DFT results

DFT (r2SCAN) gives FeCoPt (space group I4mm, tetragonal) a modulus of the Fe atomic spin moment with SO coupling of 3.16 μB, a modulus of the Co atomic spin moment with SO coupling of 2.03 μB, a modulus of the Pt atomic spin moment with SO coupling of 0.41 μB and a total spin magnetic moment with spin-orbit coupling of 5.43 μB per formula unit.